CsCu3S2 (space group P-3m1)
functional: r2SCAN+rVV10
frequency of the lowest-lying optical mode: 66 cm-1
maximum phonon frequency ω_max at Γ (with NAC): 442 cm-1
in-phase vibration frequency of Cs and its periodic replicas: 61 cm-1

LiBiSn2Te4 (space group C2/m)
functional: r2SCAN+rVV10
frequency of the lowest-lying optical mode: 24 cm-1
maximum phonon frequency ω_max at Γ (with NAC): 203 cm-1

TlBaSe2 (space group I-42m)
functional: r2SCAN+rVV10
frequency of the lowest-lying optical mode: 34 cm-1
maximum phonon frequency ω_max at Γ (with NAC): 173 cm-1

Pb2PoSe (space group R-3m)
functional: r2SCAN+rVV10
frequency of the lowest-lying optical mode: 20 cm-1
maximum phonon frequency ω_max at Γ (with NAC): 139 cm-1

LiZnBO3 (space group P-1)
functional: r2SCAN+rVV10
frequency of the lowest-lying optical mode: 85 cm-1
maximum phonon frequency ω_max at Γ (with NAC): 1420 cm-1
total hyperbolic bandwidth: 606 cm-1

LiBe2F5 (space group C2)
functional: r2SCAN+rVV10
frequency of the lowest-lying optical mode: 107 cm-1
maximum phonon frequency ω_max at Γ (with NAC): 1094 cm-1
total hyperbolic bandwidth: 584 cm-1
lowest polar phonon frequency: 107 cm-1

LaInTe2 (space group R-3m)
functional: r2SCAN+rVV10
frequency of the lowest-lying optical mode: 51 cm-1
maximum phonon frequency ω_max at Γ (with NAC): 157 cm-1

tin difluoride (SnF2) (space group Fm-3m)
functional: DFT-r2SCAN
frequency of the lowest-lying optical mode: -85 cm-1

bismuth selenide bromide (BiSeBr) (space group Pnma)
functional: r2SCAN+rVV10
frequency of the lowest-lying optical mode: 23 cm-1
maximum phonon frequency ω_max at Γ (with NAC): 196 cm-1

NaTl3Se4 (space group Cccm)
functional: r2SCAN+rVV10
frequency of the lowest-lying optical mode: 20 cm-1
maximum phonon frequency ω_max at Γ (with NAC): 200 cm-1
in-phase vibration frequency of Na and its periodic replicas: 89 cm-1

TaC2O4 (space group Fmmm)
functional: r2SCAN+rVV10
frequency of the lowest-lying optical mode: -137 cm-1
maximum phonon frequency ω_max at Γ (with NAC): 1847 cm-1

Bi2SnSe4 (space group R-3m)
functional: r2SCAN+rVV10
frequency of the lowest-lying optical mode: 30 cm-1
maximum phonon frequency ω_max at Γ (with NAC): 179 cm-1

CsBiBr4 (space group P4/nbm)
functional: r2SCAN+rVV10
frequency of the lowest-lying optical mode: -38 cm-1
highest phonon frequency: 152 cm-1

HgF (space group I4/mmm)
functional: DFT-r2SCAN
frequency of the lowest-lying optical mode: 43 cm-1
spectral width with ε′ < 0 between 30 and 330 cm⁻¹: 0 cm-1

KCaBi (space group P4/nmm)
functional: r2SCAN+rVV10
frequency of the lowest-lying optical mode: 56 cm-1
maximum phonon frequency ω_max at Γ (with NAC): 198 cm-1
in-phase vibration frequency of Ca and its periodic replicas: 166 cm-1

ZrSnF6 (space group P2/c)
functional: r2SCAN+rVV10
frequency of the lowest-lying optical mode: 47 cm-1
maximum phonon frequency ω_max at Γ (with NAC): 590 cm-1

ZrS3 (space group P21/m)
functional: r2SCAN+rVV10
frequency of the lowest-lying optical mode: 83 cm-1
maximum phonon frequency ω_max at Γ (with NAC): 537 cm-1

beryllium diazide (Be(N3)2) (space group P42/m)
functional: r2SCAN+rVV10
frequency of the lowest-lying optical mode: 108 cm-1
maximum phonon frequency ω_max at Γ (with NAC): 2310 cm-1
total hyperbolic bandwidth: 275 cm-1
lowest polar phonon frequency: 678 cm-1

CaNb2O6 (space group C2/m)
functional: r2SCAN+rVV10
frequency of the lowest-lying optical mode: 146 cm-1
maximum phonon frequency ω_max at Γ (with NAC): 900 cm-1
total hyperbolic bandwidth: 597 cm-1

cubic antiperovskite K3OI
functional: r2SCAN+rVV10
frequency of the lowest-lying optical mode: 77 cm-1
maximum phonon frequency ω_max at Γ (with NAC): 314 cm-1
in-phase vibration frequency of K and its periodic replicas: 121 cm-1

KMg4As3 (space group P4/mmm)
functional: r2SCAN+rVV10
frequency of the lowest-lying optical mode: 47 cm-1
maximum phonon frequency ω_max at Γ (with NAC): 333 cm-1
in-phase vibration frequency of K and its periodic replicas: 74 cm-1

Ti3SnH2 (space group P42/mmc)
functional: DFT-r2SCAN
frequency of the lowest-lying optical mode: 109 cm-1
highest Γ-point phonon frequency without LO–TO splitting: 1478 cm-1
in-phase vibration frequency of H and its periodic replicas: 1259 cm-1

niobium dioxychloride (NbO2Cl) (space group Pnma)
functional: r2SCAN+rVV10
frequency of the lowest-lying optical mode: 26 cm-1
maximum phonon frequency ω_max at Γ (with NAC): 928 cm-1
total hyperbolic bandwidth: 506 cm-1
lowest polar phonon frequency: 98 cm-1

ThOs(CN)6 (space group P312)
functional: r2SCAN+rVV10
frequency of the lowest-lying optical mode: 45 cm-1
maximum phonon frequency ω_max at Γ (with NAC): 2184 cm-1
total hyperbolic bandwidth: 129 cm-1
lowest polar phonon frequency: 45 cm-1